DFT results

Q: What does r²SCAN+rVV10 give for a single Bi adatom at a close-packed step of W(110) (remark: this method missed its lab check on barriers; the slab's magnetism may be an artefact)?
A: The Ed on the upper terrace (hop mechanism) is 0.607 eV, the energy barrier for hops parallel to the step, at its lower edge is 0.461 eV, the barrier for adatom descent by rolling over the step edge, from the upper-edge site is 0.753 eV and the saddle-point energy for hopping down the step relative to the terrace-diffusion saddle point is 0.426 eV.

Task: estimate the DFT (PBEsol) result for Co/Os(0001) (single adatom, B step, triangular microfacet) (remark: the same calculation in r2SCAN+rVV10 missed its lab check on barriers).
Answer: Ed on the upper terrace (hop mechanism) 0.402 eV and energy barrier for hops parallel to the step, at its lower edge 0.559 eV

Task: estimate the DFT (PBEsol) result for an isolated Hf adatom at a close-packed step edge of Pt(100) (remark: the same calculation in r2SCAN+rVV10 missed its lab check on barriers; the adatom is metastable, as it's lower once it enters or rearranges the surface).
Answer: Ed on the upper terrace (hop mechanism) 1.588 eV, energy barrier for hops parallel to the step, at its lower edge 0.885 eV, barrier for adatom descent by rolling over the step edge, from the upper-edge site 1.950 eV, saddle-point energy for hopping down the step relative to the terrace-diffusion saddle point 0.664 eV, step-descent barrier by exchange, from the upper step edge 0.574 eV and Ehrlich–Schwöbel barrier via atomic exchange (saddle-point energy at the step minus that on the terrace) -0.712 eV

Q: What does RPBE give for Rh/Pd(111) (single adatom, B step, triangular microfacet) (remark: the same calculation in r2SCAN+rVV10 missed its lab check on barriers; the adatom is metastable, as it's lower once it enters or rearranges the surface; the slab's magnetism may be an artefact)?
A: The Ed on the upper terrace (hop mechanism) is 0.081 eV, the energy barrier for hops parallel to the step, at its lower edge is 0.393 eV, the barrier for adatom descent by rolling over the step edge, from the upper-edge site is 0.611 eV, the saddle-point energy for hopping down the step relative to the terrace-diffusion saddle point is 0.507 eV, the step-descent barrier by exchange, from the upper step edge is 0.078 eV and the Ehrlich–Schwöbel barrier via atomic exchange (saddle-point energy at the step minus that on the terrace) is -0.027 eV.

Q: What does DFT (PBEsol) give for a single Pd adatom at a close-packed step of Au(100) (remark: the same calculation in r2SCAN+rVV10 missed its lab check on barriers)?
A: The Ed on the upper terrace (hop mechanism) is 0.972 eV, the energy barrier for hops parallel to the step, at its lower edge is 0.560 eV, the barrier for adatom descent by rolling over the step edge, from the upper-edge site is 1.217 eV, the saddle-point energy for hopping down the step relative to the terrace-diffusion saddle point is 0.193 eV, the step-descent barrier by exchange, from the upper step edge is 0.567 eV and the Ehrlich–Schwöbel barrier via atomic exchange (saddle-point energy at the step minus that on the terrace) is -0.458 eV.

Q: What does r²SCAN+rVV10 give for an isolated Zn adatom at the A-type step (square microfacet) of Re(0001) (remark: this method missed its lab check on barriers)?
A: The Ed on the upper terrace (hop mechanism) is 0.126 eV, the energy barrier for hops parallel to the step, at its lower edge is 0.528 eV, the barrier for adatom descent by rolling over the step edge, from the upper-edge site is 0.288 eV, the saddle-point energy for hopping down the step relative to the terrace-diffusion saddle point is 0.167 eV, the step-descent barrier by exchange, from the upper step edge is 0.750 eV and the Ehrlich–Schwöbel barrier via atomic exchange (saddle-point energy at the step minus that on the terrace) is 0.630 eV.

Q: What does DFT (PBEsol) give for an isolated Co adatom at the A-type step (square microfacet) of Zr(0001) (remark: the same calculation in r2SCAN+rVV10 missed its lab check on barriers; functionals disagree on its spin)?
A: The Ed on the upper terrace (hop mechanism) is 0.419 eV, the energy barrier for hops parallel to the step, at its lower edge is 0.705 eV, the step-descent barrier by exchange, from the upper step edge is 0.315 eV and the Ehrlich–Schwöbel barrier via atomic exchange (saddle-point energy at the step minus that on the terrace) is -0.145 eV.

Q: What does RPBE give for an isolated Bi adatom at a close-packed step edge of Mo(110) (remark: the same calculation in r2SCAN+rVV10 missed its lab check on barriers)?
A: The Ed on the upper terrace (hop mechanism) is 0.469 eV, the energy barrier for hops parallel to the step, at its lower edge is 0.369 eV, the barrier for adatom descent by rolling over the step edge, from the upper-edge site is 0.696 eV, the saddle-point energy for hopping down the step relative to the terrace-diffusion saddle point is 0.461 eV, the step-descent barrier by exchange, from the upper step edge is 0.985 eV and the Ehrlich–Schwöbel barrier via atomic exchange (saddle-point energy at the step minus that on the terrace) is 0.749 eV.